Sc4Ir2Au in R-3m, Zn_Au defect, 1 in 4 / r2SCAN / energy of substitution 0.91 eV
Nb2VCN2 in Pm / r2SCAN / density of states within about 0.4 eV of the Fermi energy 0.486 states/eV per atom
A15 niobium-tin / LDA / density of states within about 0.4 eV of the Fermi energy 1.185 states/eV per atom
GaAl6N3P4 in R3m, V_Al^× defect (site 1 of 6), 42-atom cell / PBEsol / calculated E_LUMO − E_HOMO 0.000 eV
SnAsSe3 in P63mc, sheet, 2 layers / MS-PBEl / density of states within about 0.2 eV of the Fermi energy 0.521 states/eV per atom
YbNi4Au in F-43m, V_Yb^× defect, 24-atom cell / HSE06 / density of states within about 0.4 eV of the Fermi energy 0.429 states/eV per atom / spin polarization ratio near the Fermi energy -59.68 % / largest on-site spin moment 0.846 μ_B
sodium yttrium oxide (NaYO2) in C2/c, V_Y^× defect (site 1 of 2), 32-atom cell / r2SCAN / net magnetic moment of the simulation cell (spin only) 3 μ_B / largest on-site spin moment 0.533 μ_B
calcium orthovanadate (Ca3V2O8) in C2/m, W_V defect, 1 in 8 / LDA+U / net magnetic moment of the simulation cell (spin only) 1 μ_B / largest on-site spin moment 0.895 μ_B
PtPdSn4 in P4/mmm, Au_Pt defect, 1 in 4 / LDA (remark: doubtful: it includes the strain energy of another functional's geometry) / energy of substitution 1.04 eV
Zr5NiZn4 in P4/mmm / PBEsol / density of states within about 0.2 eV of the Fermi energy 0.758 states/eV per atom
Sn2Si5Ge7 in I-4m2, Sb_Ge defect (site 1 of 4), 1 in 14 / r2SCAN / energy of substitution 1.03 eV
P2S7 in P-1, V_P^× defect (site 1 of 2), 36-atom cell, P-rich / r2SCAN+D4 (remark: doubtful: it includes the strain energy of another functional's geometry) / E_form 2.05 eV
Y6MoO12 in R-3, S_O defect (next to 4 Y), 1 in 36 / r2SCAN / calculated largest E_g near the Fermi energy 1.896 eV / calculated E_LUMO − E_HOMO 1.896 eV
FrCdI3(110) in C2/m, 17.4 Å film / PBEsol / surface energy σ 0.07 J/m²
Ru5Rh(10-10) in R32, 4.0 Å film / vdW-DF-C09 / E_vac − E_F 4.36 eV
IrPt(10-11) in R-3m, 9.5 Å film / optB88-vdW / calculated E_g 0.00 eV